First-principles data

When a polar o-phase (Pca21) ZrO2 (111) film with 5 layers of metal ions and vacuum on both sides (bulk P ∥ c, 1×2 cell, 3 × [F⁻(ads) on the +P face, substitutional F_O on the −P face] per 92 Å² cell) is calculated with r²SCAN on r²SCAN+rVV10 geometries (remark: not checked against measurements; includes the effect of the field from its faces' net charge), the surface excess energy per unit area, averaged over the top and bottom surfaces and referenced to the crystal and free HF and H2O at 0 K is 0.582 J/m^2, the energy with respect to the bulk monoclinic (P21/c) phase and isolated HF and H2O molecules at 0 K is 216.3 meV per cation and the formation energy per surface charge pair from the bare film and HF, with H2O as byproduct (negative values are favorable) is -2.918 eV. When a free-standing (111) film of 5 cation layers cut from polar orthorhombic (Pca21) HfO2 (polar axis c, with 1 × (O replaced by 2 Cl) on each face per 45 Å² cell) is calculated with r²SCAN on r²SCAN+rVV10 geometries (remark: not checked against measurements; includes the effect of the field from its faces' net charge), the surface excess energy per unit area, averaged over the top and bottom surfaces and referenced to the crystal and free HCl and H2O at 0 K is 0.896 J/m^2, the energy with respect to the bulk monoclinic (P21/c) phase and isolated HCl and H2O molecules at 0 K is 313.0 meV per cation and the oxygen-to-chlorine substitution energy of the bare film per O replaced by 2 Cl (reactant HCl, byproduct H2O, negative if favorable) is -1.697 eV. We ran PBEsol on r²SCAN+rVV10 geometries on an antipolar Pbca Hf0.5Zr0.5O2 (010) slab in vacuum (2 cation layers) (hkl relative to a 10.0 Å × 5.2 Å × 5.1 Å cell, alternating Hf and Zr cation planes, unpassivated) (remark: not checked against measurements; the film left that phase as it relaxed, and what it became depends on the search) and found that its surface excess energy per unit area relative to the parent crystal, averaged over both sides is 1.254 J/m^2, its energy with respect to the bulk monoclinic (P21/c) phase is 1033.9 meV per cation and its size of the vacuum-level shift from one face to the other is 0.04 eV.